First-principles data

We ran HSE06 on TiNb2WN4 (space group #25) and found that its DOS near E_F (about ±0.2 eV) is 0.109 states/eV per atom. When BaCrF6 (space group #166) is calculated with r2SCAN+rVV10 (remark: doubtful: the run may have ended in a false, metastable or unconverged electronic or spin state), the DOS near E_F (about ±0.2 eV) is 0.629 states/eV per atom and the spin polarization ratio near the Fermi energy is 100 %. We ran WC on MgScCu4 (space group #216) and found that its DOS near E_F (about ±0.2 eV) is 0.527 states/eV per atom. When VMo2 (space group I4/mmm) is calculated with HSE06, the DOS near E_F (about ±0.2 eV) is 0.386 states/eV per atom and the avg. Fermi velocity v_F is 8.089 10⁵ m/s. We ran HSE06 on ZrMoSe3Te (space group #156) (under an applied pressure of 4 GPa) and found that its DOS near E_F (about ±0.2 eV) is 0.306 states/eV per atom. We ran vdW-DF2 on CdY2ScN (space group #123) and found that its DOS near E_F (about ±0.2 eV) is 0.753 states/eV per atom. When LaAlGe (space group I41md) is calculated with r2SCAN+rVV10, the DOS near E_F (about ±0.2 eV) is 0.176 states/eV per atom. When TiHfZn4 (space group #216) is calculated with r2SCAN-L, the DOS near E_F (about ±0.2 eV) is 0.453 states/eV per atom and the spin polarization ratio near the Fermi energy is 5.44 %. We ran LDA on Ru4PtAl5 (space group #123) (in the unit cell of Co4PtAl5) and found that its DOS near E_F (about ±0.2 eV) is 0.501 states/eV per atom. We ran MS2 on PdCu2Sn2 (space group #187) and found that its DOS near E_F (about ±0.2 eV) is 0.271 states/eV per atom. When Nb5Pd (space group Cmmm) is calculated with TM, the DOS near E_F (about ±0.2 eV) is 0.872 states/eV per atom. When LaY2In (space group #123) is calculated with r2SCAN, the DOS near E_F (about ±0.2 eV) is 0.979 states/eV per atom, the avg. Fermi velocity v_F is 3.164 10⁵ m/s, the Hill shear modulus is 25.40 GPa, the Young's modulus E in the Hill approximation is 62.43 GPa, the C11 is 67.98 GPa and the C12 is 18.86 GPa. When BaPd2Si (space group #166) (in the unit cell of BaPd2Ga) is calculated with r2SCAN, the DOS near E_F (about ±0.2 eV) is 0.567 states/eV per atom, the avg. Fermi velocity v_F is 5.863 10⁵ m/s, the polarization-averaged intraband plasma energy is 5.715 eV, the basal-plane Drude plasma energy ħω_p is 6.917 eV, the directionally averaged resistivity–mean free path product is 12.00 10⁻¹⁶ Ω m² and the resistivity–mean free path product in the basal plane is 8.248 10⁻¹⁶ Ω m². When CaNiSe2 (space group #63) is calculated with MS1, the DOS near E_F (about ±0.2 eV) is 0.430 states/eV per atom. When L12 Pt3Ag (space group Pm-3m) is calculated with SCAN (remark: doubtful), the DOS near E_F (about ±0.2 eV) is 0.838 states/eV per atom. We ran PBEsol on Y2Cu2Zn (space group #71) and found that its DOS near E_F (about ±0.2 eV) is 0.844 states/eV per atom, its Hill shear modulus is 25.61 GPa, its Young's modulus E in the Hill approximation is 69.60 GPa, its polarization-averaged intraband plasma energy is 3.954 eV, its directionally averaged resistivity–mean free path product is 12.03 10⁻¹⁶ Ω m² and its Voigt-Reuss-Hill Poisson ratio ν_VRH is 0.359.